Q: What does r2SCAN ΔSCF on r2SCAN+rVV10 geometries give for an O atom (bonded to C; O-C 1.14 Å; one of 5 alike) of intact adsorbed dicobalt hexacarbonyl tert-butylacetylene on bare Ge(100), with buckled dimers (p(2×2)) (coverage 0.78 per nm²) (remark: not checked against measurements; partly dissociated, with a bond stretched by over 18%)?
A: The initial-state part of the O 1s shift (relative to O bonded to C in gaseous CCTBA) is 0.17 eV.